With r2SCAN+rVV10, we obtain for F adsorbed on clean Pd(111), coverage 11.4 nm⁻² (in-plane supercell area: 0.79 nm2) (remark: a rebuilt layer, which a real surface needn't reach; from a provisional projection; its electronic state is in doubt; r2SCAN+rVV10's magnetism here may be an artefact) a mean ICOHP per F–Pd bond, added F with 2 Pd neighbours of -2.12 eV and a mean ICOBI per F–Pd bond, added F with 2 Pd neighbours of 0.28.